MnCr$_{2}$SnO$_{6}$ (R3, no. 146); r2SCAN+U and HSE06 (remark: signs depend on the cell's orientation); piezoelectric constant d11: -0.9 pC/N; piezoelectric constant d14: 0.7 pC/N; piezoelectric constant d15: -1.5 pC/N; piezoelectric constant d22: -1.2 pC/N; piezoelectric constant d31: -1.4 pC/N; piezoelectric constant d33: 4.8 pC/N
ordered BaZr$_{0.5}$Ti$_{0.5}$N$_{2}$ (P4mm, no. 99); DFT-r2SCAN (remark: signs depend on the cell's orientation); piezoelectric constant d15: -0.8 pC/N; piezoelectric constant d31: 4.8 pC/N; piezoelectric constant d33: -12.9 pC/N
CoSnO3 (R3c); r2SCAN+U and PBEsol+U (remark: signs depend on the cell's orientation); piezoelectric constant d15: 1.2 pC/N; piezoelectric constant d22: 0.4 pC/N; piezoelectric constant d31: -0.3 pC/N; piezoelectric constant d33: -1.4 pC/N
Ag$_{3}$SbS$_{4}$ (Pmn2$_{1}$, no. 31); DFT-r2SCAN (remark: signs depend on the cell's orientation); piezoelectric constant d15: 17.7 pC/N; piezoelectric constant d24: 20.3 pC/N; piezoelectric constant d31: 3.8 pC/N; piezoelectric constant d32: 10.5 pC/N; piezoelectric constant d33: -13.5 pC/N
TaTeO$_{5}$ (P1, no. 1); DFT-r2SCAN (remark: signs depend on the cell's orientation); piezoelectric constant d21: 5.9 pC/N; piezoelectric constant d22: -7.0 pC/N; piezoelectric constant d23: -2.8 pC/N; piezoelectric constant d24: 10.3 pC/N; piezoelectric constant d25: -8.0 pC/N; piezoelectric constant d26: 6.3 pC/N
YInGeS4 (P21); r2SCAN+rVV10 and r2SCAN (remark: signs depend on the cell's orientation); piezoelectric constant d34: 1.9 pC/N; piezoelectric constant d36: -8.5 pC/N
BaGeSe$_{2}$ (Pmc2$_{1}$, no. 26); r2SCAN+rVV10 and r2SCAN (remark: signs depend on the cell's orientation); piezoelectric constant d15: -11.3 pC/N; piezoelectric constant d24: -4.4 pC/N; piezoelectric constant d31: -0.1 pC/N; piezoelectric constant d32: -1.9 pC/N; piezoelectric constant d33: -1.0 pC/N
AgCd$_{2}$AlO$_{4}$ (I$\bar{4}$2m, no. 121); DFT-r2SCAN (remark: signs depend on the cell's orientation); piezoelectric constant d14: -25.8 pC/N; piezoelectric constant d36: -18.7 pC/N
RuSbAs (Pmn2$_{1}$, no. 31); DFT-r2SCAN (remark: signs depend on the cell's orientation); piezoelectric constant d15: -0.6 pC/N; piezoelectric constant d24: -0.2 pC/N; piezoelectric constant d31: -1.1 pC/N; piezoelectric constant d32: 1.1 pC/N; piezoelectric constant d33: -0.6 pC/N
RhSF (P3m1, no. 156); r2SCAN+rVV10 and r2SCAN (remark: signs depend on the cell's orientation); piezoelectric constant d15: 4.9 pC/N; piezoelectric constant d22: 0.2 pC/N; piezoelectric constant d31: -1.8 pC/N; piezoelectric constant d33: -3.7 pC/N
Ba2ScGaS5 (Cmc21); r2SCAN+rVV10 and r2SCAN (remark: signs depend on the cell's orientation); piezoelectric constant d15: 1.3 pC/N; piezoelectric constant d24: -1.9 pC/N; piezoelectric constant d31: -0.4 pC/N; piezoelectric constant d32: 8.2 pC/N; piezoelectric constant d33: -6.1 pC/N
stillwellite-type BaBPO$_{5}$; DFT-r2SCAN (remark: signs depend on the cell's orientation); piezoelectric constant d11: 1.4 pC/N; piezoelectric constant d14: 4.8 pC/N
AuAsS (Pca2$_{1}$, no. 29); r2SCAN+rVV10 and r2SCAN (remark: signs depend on the cell's orientation); piezoelectric constant d15: -0.8 pC/N; piezoelectric constant d24: 2.8 pC/N; piezoelectric constant d31: -7.2 pC/N; piezoelectric constant d32: 1.1 pC/N; piezoelectric constant d33: 3.5 pC/N
HfZr$_{2}$Pt$_{4}$Sb$_{4}$ (I$\bar{4}$2m, no. 121); DFT-r2SCAN (remark: signs depend on the cell's orientation); piezoelectric constant d14: 0.7 pC/N; piezoelectric constant d36: 0.9 pC/N
Bi$_{2}$GeO$_{5}$ (Cm, no. 8); DFT-r2SCAN (remark: signs depend on the cell's orientation); piezoelectric constant d11: -21.8 pC/N; piezoelectric constant d12: -16.0 pC/N; piezoelectric constant d13: 40.0 pC/N; piezoelectric constant d15: 8.4 pC/N; piezoelectric constant d24: -184 pC/N; piezoelectric constant d26: 21.8 pC/N
Sr$_{6}$Bi$_{2}$O$_{11}$ (P1, no. 1); DFT-r2SCAN (remark: signs depend on the cell's orientation); piezoelectric constant d11: 0.0 pC/N; piezoelectric constant d12: 0.0 pC/N; piezoelectric constant d13: 0.0 pC/N; piezoelectric constant d14: -1.8 pC/N; piezoelectric constant d15: 0.0 pC/N; piezoelectric constant d16: -2.4 pC/N
AgBiMo$_{2}$O$_{8}$ (I$\bar{4}$, no. 82); DFT-r2SCAN (remark: signs depend on the cell's orientation); piezoelectric constant d14: -17.5 pC/N; piezoelectric constant d15: -2.2 pC/N; piezoelectric constant d31: 35.8 pC/N; piezoelectric constant d36: -19.3 pC/N
ordered Mg$_{0.5}$Zn$_{0.5}$O (Pna2$_{1}$, no. 33); DFT-r2SCAN (remark: signs depend on the cell's orientation); piezoelectric constant d15: 9.7 pC/N; piezoelectric constant d24: 9.6 pC/N; piezoelectric constant d31: 6.9 pC/N; piezoelectric constant d32: 7.1 pC/N; piezoelectric constant d33: -15.6 pC/N
ordered Mg$_{0.2}$Cd$_{0.8}$Te (R3m, no. 160); r2SCAN+rVV10 and r2SCAN (remark: signs depend on the cell's orientation); piezoelectric constant d15: 2.5 pC/N; piezoelectric constant d22: 2.3 pC/N; piezoelectric constant d31: 1.6 pC/N; piezoelectric constant d33: -3.4 pC/N
hexagonal CrSi$_{2}$; DFT-r2SCAN (remark: signs depend on the cell's orientation); piezoelectric constant d14: -1.6 pC/N
FeGeSbO6 (P42nm); r2SCAN+U and HSE06 (remark: signs depend on the cell's orientation); piezoelectric constant d15: 0.7 pC/N; piezoelectric constant d31: 0.1 pC/N; piezoelectric constant d33: -0.1 pC/N
MnFeTi2O6 (P1); PBEsol+U (remark: signs depend on the cell's orientation); piezoelectric constant d31: 0.2 pC/N; piezoelectric constant d32: -0.3 pC/N; piezoelectric constant d33: 0.2 pC/N; piezoelectric constant d34: -0.1 pC/N; piezoelectric constant d35: -2.2 pC/N; piezoelectric constant d36: -0.6 pC/N
HfNbO4 (I41md, #109); PBEsol+U (remark: signs depend on the cell's orientation); piezoelectric constant d15: 1.4 pC/N; piezoelectric constant d31: 0.4 pC/N; piezoelectric constant d33: 0.0 pC/N
ordered In$_{0.75}$Ga$_{0.25}$P (P$\bar{4}$3m, no. 215); DFT-r2SCAN (remark: signs depend on the cell's orientation); piezoelectric constant d14: -0.7 pC/N